Formula & Space group & Case & Method & Remark & Result & experimental value \\
\hline
anatase titania(110) surface & I41/amd, No. 141 & slab thickness = 8.0 Å & PBE+U & - & VBM depth below vacuum 6.89 eV & TiO2 (anatase, I41/amd): ionisation energy 7.3 eV (valence band maximum relative to vacuum) \\
FeCo2(11-20) surface & P-6m2, No. 187 & slab thickness = 4.9 Å & DFT-PBEsol & - & surface energy 2.72 J/m² & - \\
2H-AgCoO2 & P63/mmc & (11-20) surface, 5.8 Å film & MACE-MPA-0 (machine-learned potential) & - & surface energy 0.91 J/m² & - \\
face-centered cubic palladium(001) surface & - & slab thickness = 11.6 Å & DFT-PBEsol & - & surface energy 1.93 J/m² & Pd (fcc, Fm-3m): mean surface energy 2.1 J/m² \\
cubic perovskite potassium manganese trifluoride & Pm-3m, No. 221 & - & DFT-PBEsol & - & computed max. energy gap near EF 2.288 eV; computed E_LUMO − E_HOMO 2.288 eV & - \\
HfZrN2 & P-6m2 & neutral Hf vacancy, 36-atom cell & DFT-PBE & - & N(E) within ~0.4 eV of EF 0.272 states/eV per atom & - \\
Hf4InAlC2 & P-6m2 & Zn substituting for In, 1 in 4 & DFT-PBE & - & energy of substitution 0.67 eV & - \\
Ge2STe & Cm & - & DFT-PBE & - & shortest interatomic distance 2.493 angstrom & - \\
TiSnSe4 & P2/m, No. 10 & - & PBE+D3(BJ) & - & length of lattice vector a 5.812 angstrom; b 3.641 angstrom; c lattice constant 6.595 angstrom; ρ 5.741 g/cm³; avg. NN distance rNN 2.596 angstrom; angle between the a and c axes of the conventional cell 90.35 deg & - \\
EuTe & Fm-3m & - & revPBE & - & largest single-site spin moment (m_max) 7.020 Bohr magnetons & ordered moment 6.94 μB (NaCl type, for Eu, extrapolated to 0 K) \\
Sc2O3 (scandia) & C2/m, No. 12 & (100) face, slab thickness = 22.5 Å & DFT-PBEsol & - & VBM depth below vacuum 6.54 eV & - \\
SnSTe & P3m1, No. 156 & Sb substitutional on Te (site 2 of 2), on 1 of 8 sublattice sites & PET-OMat-S (machine-learned potential) & doubtful: it includes the strain energy of another functional's geometry & energy of substitution -0.31 eV & - \\
TaNb2N3 & P-6m2, No. 187 & O substitutional on N (next to 6 Nb), 16.7% O-doped & DFT-r2SCAN & doubtful & N(E) within ~0.4 eV of EF 0.226 states/eV per atom & - \\
SnSiO4 & Pc, No. 7 & - & DFT-PBEsol & - & cell volume per atom 15.7 Å³ per atom & - \\
W5Mo & Cmmm & - & rSCAN & - & N(E) within ~0.2 eV of EF 0.439 states/eV per atom & - \\
Cs2O (caesium oxide) & R-3m, No. 166 & (11-20) face, slab thickness = 6.4 Å & DFT-PBE & - & conduction band minimum below the vacuum level 1.63 eV & Cs2O (R-3m): electron affinity 0.6 eV (n-type) \\